Simulation summary

Formula  System  Theory  Remark  Activation barrier from the adsorbed reactant [eV]  Energy of the transition state relative to the gas-phase reactant [eV]
reaction Ru(dmbd)(CO)3* → Ru(CO)3* + dmbd* on Ru(10-15) precovered with 5.9 O per nm²  1.69 nm² cell, dmbd: 2,3-dimethylbutadiene  optB88-vdW//rev-vdW-DF2  the same calculation in rev-vdW-DF2 missed its lab check on clean surfaces' barriers; the layer rearranges into a higher form than its reference, and a lower one may exist; the search may have missed a lower arrangement of the layer; a lower path, on which other bonds change too, may exist; DFT didn't follow the whole path  1.00  -2.13